Computed values

Task: estimate the r2SCAN+SOC + Boltzmann transport with a constant relaxation time result for antiperovskite CInY₃ (structure optimized with r2SCAN) (remark: the same calculation in r2SCAN missed its lab check on Hall coefficients for a constant mean free path; its Fermi surface is small, so slight doping could change this greatly).
Answer: ordinary Hall coefficient for ωcτ ≪ 1 at 295 K (RH < 0 for electrons) -307 ×10⁻¹⁰ m³/C

Q: What does LAK + Boltzmann transport with a constant mean free path give for CoLaSi₃ [I4mm] (structure optimized with r2SCAN) (remark: the same calculation in r2SCAN missed its lab check)?
A: The low-field Hall coefficient R0 for H ∥ a at T = 295 K is 1.24 ×10⁻¹⁰ m³/C, the low-field ordinary RH (295 K, H ∥ c) is 0.380 ×10⁻¹⁰ m³/C and the low-field ordinary Hall constant at 295 K, averaged over field directions (positive if hole-like) is 0.952 ×10⁻¹⁰ m³/C.

Task: estimate the r2SCAN + Boltzmann transport with a constant mean free path result for LaPd2Ga [Pnma] (r2SCAN structure, axes c < b < a) (remark: this method missed its lab check; a component's sign depends on the scattering that is assumed; the bands' parts of the mean Hall coefficient nearly cancel, so unequal scattering could change even its sign).
Answer: low-field Hall coefficient R0 for H ∥ a at T = 295 K 5.75 ×10⁻¹⁰ m³/C, ordinary Hall effect (OHE) coefficient in a weak b-axis magnetic field at 295 K (negative for electrons) -1.91 ×10⁻¹⁰ m³/C, low-field ordinary RH (295 K, H ∥ c) 0.828 ×10⁻¹⁰ m³/C and low-field ordinary Hall constant at 295 K, averaged over field directions (positive if hole-like) 1.56 ×10⁻¹⁰ m³/C

Q: What does PBEsol + Boltzmann transport with a constant mean free path give for LaAg2Si2 [I4/mmm] (r2SCAN structure) (remark: the same calculation in r2SCAN missed its lab check)?
A: The low-field Hall coefficient R0 for H ∥ a at T = 295 K is 5.22 ×10⁻¹⁰ m³/C, the low-field ordinary RH (295 K, H ∥ c) is 3.06 ×10⁻¹⁰ m³/C and the low-field ordinary Hall constant at 295 K, averaged over field directions (positive if hole-like) is 4.50 ×10⁻¹⁰ m³/C.

Q: What does HSE06 + Boltzmann transport with a constant relaxation time give for C11b CuZr₂ (structure optimized with r2SCAN) (remark: the same calculation in r2SCAN missed its lab check on Hall coefficients for a constant mean free path; the lattice has imaginary phonons at 295 K in one or more functionals; the mean Hall coefficient's sign depends on the scattering that is assumed)?
A: The low-field Hall coefficient R0 for H ∥ a at T = 295 K is 1.92 ×10⁻¹⁰ m³/C, the low-field ordinary RH (295 K, H ∥ c) is -1.28 ×10⁻¹⁰ m³/C and the low-field ordinary Hall constant at 295 K, averaged over field directions (positive if hole-like) is 0.852 ×10⁻¹⁰ m³/C.

Q: What does LAK + Boltzmann transport with a constant relaxation time give for TaIrSi [Pnma] (r2SCAN structure, axes b < a < c) (remark: the same calculation in r2SCAN missed its lab check on Hall coefficients for a constant mean free path; a component's sign depends on the scattering that is assumed)?
A: The low-field Hall coefficient R0 for H ∥ a at T = 295 K is -8.45 ×10⁻¹⁰ m³/C, the ordinary Hall effect (OHE) coefficient in a weak b-axis magnetic field at 295 K (negative for electrons) is -1.44 ×10⁻¹⁰ m³/C, the low-field ordinary RH (295 K, H ∥ c) is -20.0 ×10⁻¹⁰ m³/C and the low-field ordinary Hall constant at 295 K, averaged over field directions (positive if hole-like) is -9.97 ×10⁻¹⁰ m³/C.

Q: What does r2SCAN+SOC + Boltzmann transport with a constant relaxation time give for ScAu [Pm-3m] (r2SCAN structure) (remark: the same calculation in r2SCAN missed its lab check on Hall coefficients for a constant mean free path; the lattice has imaginary phonons at 295 K in one or more functionals)?
A: The ordinary Hall coefficient for ωcτ ≪ 1 at 295 K (RH < 0 for electrons) is 0.510 ×10⁻¹⁰ m³/C.

Q: What does r2SCAN+SOC + Boltzmann transport with a constant relaxation time give for BaPtSi₃ [I4mm] (structure optimized with r2SCAN) (remark: the same calculation in r2SCAN missed its lab check on Hall coefficients for a constant mean free path)?
A: The low-field Hall coefficient R0 for H ∥ a at T = 295 K is 1.89 ×10⁻¹⁰ m³/C, the low-field ordinary RH (295 K, H ∥ c) is 4.73 ×10⁻¹⁰ m³/C and the low-field ordinary Hall constant at 295 K, averaged over field directions (positive if hole-like) is 2.84 ×10⁻¹⁰ m³/C.

Q: What does HSE06 + Boltzmann transport with a constant mean free path give for Hf₅Ir₃ [P6₃/mcm] (structure optimized with r2SCAN) (remark: the same calculation in r2SCAN missed its lab check; so anisotropic that a polycrystal's value can lie far from the mean)?
A: The low-field Hall coefficient R0 for H ∥ a at T = 295 K is -5.01 ×10⁻¹⁰ m³/C, the low-field ordinary RH (295 K, H ∥ c) is -11.7 ×10⁻¹⁰ m³/C and the low-field ordinary Hall constant at 295 K, averaged over field directions (positive if hole-like) is -7.25 ×10⁻¹⁰ m³/C.

Q: What does r2SCAN + Boltzmann transport with a constant relaxation time give for BaZn2Si2 [I4/mmm] (r2SCAN structure) (remark: this method missed its lab check on Hall coefficients for a constant mean free path; a component's sign depends on the scattering that is assumed)?
A: The low-field Hall coefficient R0 for H ∥ a at T = 295 K is 5.80 ×10⁻¹⁰ m³/C, the low-field ordinary RH (295 K, H ∥ c) is -1.62 ×10⁻¹⁰ m³/C and the low-field ordinary Hall constant at 295 K, averaged over field directions (positive if hole-like) is 3.33 ×10⁻¹⁰ m³/C.

Q: What does r2SCAN+SOC + Boltzmann transport with a constant relaxation time give for Cu2HfIn [Fm-3m] (r2SCAN structure) (remark: the same calculation in r2SCAN missed its lab check on Hall coefficients for a constant mean free path)?
A: The ordinary Hall coefficient for ωcτ ≪ 1 at 295 K (RH < 0 for electrons) is -2.45 ×10⁻¹⁰ m³/C.

Q: What does r2SCAN + Boltzmann transport with a constant mean free path give for vanadium hemicarbide (V₂C) [Pbcn] (structure optimized with r2SCAN, axes chosen so that b > c > a) (remark: this method missed its lab check)?
A: The low-field Hall coefficient R0 for H ∥ a at T = 295 K is 8.29 ×10⁻¹⁰ m³/C, the ordinary Hall effect (OHE) coefficient in a weak b-axis magnetic field at 295 K (negative for electrons) is 2.06 ×10⁻¹⁰ m³/C, the low-field ordinary RH (295 K, H ∥ c) is 5.01 ×10⁻¹⁰ m³/C and the low-field ordinary Hall constant at 295 K, averaged over field directions (positive if hole-like) is 5.12 ×10⁻¹⁰ m³/C.

Q: What does LAK + Boltzmann transport with a constant relaxation time give for La₅Ru₂ [C2/c] (r2SCAN-relaxed structure, b < c < a) (remark: the same calculation in r2SCAN missed its lab check on Hall coefficients for a constant mean free path)?
A: The low-field ordinary Hall constant at 295 K, averaged over field directions (positive if hole-like) is 0.526 ×10⁻¹⁰ m³/C.

Q: What does HSE06 + Boltzmann transport with a constant mean free path give for D024 TiPt3 [P63/mmc] (r2SCAN structure) (remark: the same calculation in r2SCAN missed its lab check)?
A: The low-field Hall coefficient R0 for H ∥ a at T = 295 K is -9.85 ×10⁻¹⁰ m³/C, the low-field ordinary RH (295 K, H ∥ c) is 81.9 ×10⁻¹⁰ m³/C and the low-field ordinary Hall constant at 295 K, averaged over field directions (positive if hole-like) is 20.7 ×10⁻¹⁰ m³/C.

Task: estimate the r2SCAN+SOC + Boltzmann transport with a constant relaxation time result for GaLuPd [Pnma] (r2SCAN-optimized geometry with lattice parameters b < a < c) (remark: the same calculation in r2SCAN missed its lab check on Hall coefficients for a constant mean free path; a component's sign depends on the scattering that is assumed; may not be converged; so anisotropic that a polycrystal's value can lie far from the mean).
Answer: low-field Hall coefficient R0 for H ∥ a at T = 295 K 2.24 ×10⁻¹⁰ m³/C, ordinary Hall effect (OHE) coefficient in a weak b-axis magnetic field at 295 K (negative for electrons) 0.266 ×10⁻¹⁰ m³/C, low-field ordinary RH (295 K, H ∥ c) -0.294 ×10⁻¹⁰ m³/C and low-field ordinary Hall constant at 295 K, averaged over field directions (positive if hole-like) 0.736 ×10⁻¹⁰ m³/C

Task: estimate the PBEsol + Boltzmann transport with a constant relaxation time result for CaGe₂Rh₂ [I4/mmm] (structure optimized with r2SCAN) (remark: the same calculation in r2SCAN missed its lab check on Hall coefficients for a constant mean free path; the mean Hall coefficient's sign depends on the scattering that is assumed).
Answer: low-field Hall coefficient R0 for H ∥ a at T = 295 K 3.99 ×10⁻¹⁰ m³/C, low-field ordinary RH (295 K, H ∥ c) -0.978 ×10⁻¹⁰ m³/C and low-field ordinary Hall constant at 295 K, averaged over field directions (positive if hole-like) 2.33 ×10⁻¹⁰ m³/C

Task: estimate the r2SCAN+SOC + Boltzmann transport with a constant relaxation time result for ReBe2 [P63/mmc] (r2SCAN structure) (remark: the same calculation in r2SCAN missed its lab check on Hall coefficients for a constant mean free path).
Answer: low-field Hall coefficient R0 for H ∥ a at T = 295 K 0.717 ×10⁻¹⁰ m³/C, low-field ordinary RH (295 K, H ∥ c) -2.33 ×10⁻¹⁰ m³/C and low-field ordinary Hall constant at 295 K, averaged over field directions (positive if hole-like) -0.298 ×10⁻¹⁰ m³/C

Q: What does r2SCAN+SOC + Boltzmann transport with a constant relaxation time give for antiperovskite CdNNi₃ (structure optimized with r2SCAN) (remark: the same calculation in r2SCAN missed its lab check on Hall coefficients for a constant mean free path; the mean Hall coefficient's sign depends on the scattering that is assumed)?
A: The ordinary Hall coefficient for ωcτ ≪ 1 at 295 K (RH < 0 for electrons) is -0.728 ×10⁻¹⁰ m³/C.

Q: What does PBEsol + Boltzmann transport with a constant mean free path give for Au2Bi [Fd-3m] (r2SCAN structure) (remark: the same calculation in r2SCAN missed its lab check)?
A: The ordinary Hall coefficient for ωcτ ≪ 1 at 295 K (RH < 0 for electrons) is 2.32 ×10⁻¹⁰ m³/C.

Task: estimate the r2SCAN+SOC + Boltzmann transport with a constant mean free path result for HfMoP [P6̄2m] (structure optimized with r2SCAN) (remark: the same calculation in r2SCAN missed its lab check; the mean Hall coefficient's sign depends on the scattering that is assumed; so anisotropic that a polycrystal's value can lie far from the mean).
Answer: low-field Hall coefficient R0 for H ∥ a at T = 295 K 7.10 ×10⁻¹⁰ m³/C, low-field ordinary RH (295 K, H ∥ c) -5.18 ×10⁻¹⁰ m³/C and low-field ordinary Hall constant at 295 K, averaged over field directions (positive if hole-like) 3.00 ×10⁻¹⁰ m³/C

Task: estimate the r2SCAN+SOC + Boltzmann transport with a constant relaxation time result for C40 TaSi2 [P6222] (r2SCAN structure) (remark: the same calculation in r2SCAN missed its lab check on Hall coefficients for a constant mean free path; the mean Hall coefficient's sign depends on the scattering that is assumed).
Answer: low-field Hall coefficient R0 for H ∥ a at T = 295 K -1.79 ×10⁻¹⁰ m³/C, low-field ordinary RH (295 K, H ∥ c) 2.61 ×10⁻¹⁰ m³/C and low-field ordinary Hall constant at 295 K, averaged over field directions (positive if hole-like) -0.325 ×10⁻¹⁰ m³/C

Task: estimate the r2SCAN+SOC + Boltzmann transport with a constant mean free path result for Ir₅La [P6/mmm] (structure optimized with r2SCAN) (remark: the same calculation in r2SCAN missed its lab check).
Answer: low-field Hall coefficient R0 for H ∥ a at T = 295 K 1.31 ×10⁻¹⁰ m³/C, low-field ordinary RH (295 K, H ∥ c) 3.58 ×10⁻¹⁰ m³/C and low-field ordinary Hall constant at 295 K, averaged over field directions (positive if hole-like) 2.07 ×10⁻¹⁰ m³/C

Task: estimate the HSE06 + Boltzmann transport with a constant relaxation time result for NbPZr [Pnma] (r2SCAN-optimized geometry with lattice parameters b < a < c) (remark: the same calculation in r2SCAN missed its lab check on Hall coefficients for a constant mean free path).
Answer: low-field Hall coefficient R0 for H ∥ a at T = 295 K -3.71 ×10⁻¹⁰ m³/C, ordinary Hall effect (OHE) coefficient in a weak b-axis magnetic field at 295 K (negative for electrons) -7.07 ×10⁻¹⁰ m³/C, low-field ordinary RH (295 K, H ∥ c) -7.80 ×10⁻¹⁰ m³/C and low-field ordinary Hall constant at 295 K, averaged over field directions (positive if hole-like) -6.19 ×10⁻¹⁰ m³/C

Task: estimate the PBEsol + Boltzmann transport with a constant relaxation time result for IrLiSn₄ [I4/mcm] (structure optimized with r2SCAN) (remark: the same calculation in r2SCAN missed its lab check on Hall coefficients for a constant mean free path; the mean Hall coefficient's sign depends on the scattering that is assumed; so anisotropic that a polycrystal's value can lie far from the mean).
Answer: low-field Hall coefficient R0 for H ∥ a at T = 295 K 5.07 ×10⁻¹⁰ m³/C, low-field ordinary RH (295 K, H ∥ c) 6.56 ×10⁻¹⁰ m³/C and low-field ordinary Hall constant at 295 K, averaged over field directions (positive if hole-like) 5.56 ×10⁻¹⁰ m³/C